PdTi$_{4}$Te$_{8}$(001) surface (C2/m) | BEEF-vdW, on RPBE's structures | ΔE$_{ads}$ of Cl* (DFT, BEEF-vdW) -0.25 eV
Zn$_{2}$Al(100) surface (I4/mmm), slab: large | BEEF-vdW, on RPBE's structures (remark: relaxed again to a volume 8% larger than its try's) | ΔE$_{ads}$ of Cl* (DFT, BEEF-vdW) -1.43 eV | BEEF-vdW adsorption energy of OH -1.36 eV | BEEF-vdW adsorption energy difference E$_{ads}$(Cl) − E$_{ads}$(OH) -0.07 eV